Simulation summary

Compound & Space group & Case & Method & Surface formation energy [J/m2] \\
\hline
HfLa2N5V(100) surface & Cmc2_1, no. 36 & HfLa2N5V-terminated, with HfLa2N5V beneath & r2SCAN meta-GGA & 1.90 \\
Mg2O3Sr(011) surface & Immm, no. 71 & terminated by half a plane of Sr, with O beneath & r2SCAN meta-GGA & 1.25 \\
NiPTi(210) surface & Pnma, no. 62 & P-terminated, with Ti beneath & r2SCAN meta-GGA & 1.63 \\
Bi4HfTi4(110) surface & I4/m, no. 87 & Bi-terminated, with Ti beneath & r2SCAN meta-GGA & 0.45 \\
stibioclaudetite (SbAsO3) & P21/c & (010) surface, ending in AsO over SbO & r2SCAN+rVV10 & 0.20 \\
B2 TiRu & Pm-3m & (110) surface, ending in TiRu over TiRu & r2SCAN meta-GGA & 2.81 \\
Gd4GeO8(100) surface & Pnma, no. 62 & terminated by 2 O, with Gd and Ge beneath & r2SCAN meta-GGA & 0.76 \\
As4Ba3Cu2(001) surface & C2/m, no. 12 & As-terminated, with Ba beneath & r2SCAN+rVV10 & 0.68 \\
CrO6PdSb(110) surface & P4_2nm, no. 102 & terminated by 3 O, with Pd2Cr2Sb2O6 beneath & r2SCAN+U & 1.15 \\
CuP15(1-10) surface & P-1, no. 2 & terminated by 2 P, with P beneath & r2SCAN+rVV10 & 0.23 \\
P5Y(100) surface & P2_1/m, no. 11 & terminated by half a plane of Y, with 3 P beneath & r2SCAN meta-GGA & 0.73 \\
AgMnO8P2(10-1) surface & C2/m, no. 12 & O-terminated, with O and 2 O beneath & r2SCAN meta-GGA & 0.65 \\
B2CeRu2(111) surface & Fddd, no. 70 & Ce-terminated, with B beneath & r2SCAN meta-GGA & 1.75 \\
GaLa3O6(010) surface & Cmc2_1, no. 36 & terminated by 2 O, with O beneath & r2SCAN meta-GGA & 1.32 \\
Ca2GaPd3Si4(112) surface & P-4m2, no. 115 & PdSi-terminated, with Ca2PdGaSi2 beneath & r2SCAN meta-GGA & 1.00 \\
Cr6DyGe6(100) surface & Amm2, no. 38 & terminated by half a plane of DyGe2, with 3 Cr beneath & r2SCAN meta-GGA & 1.56 \\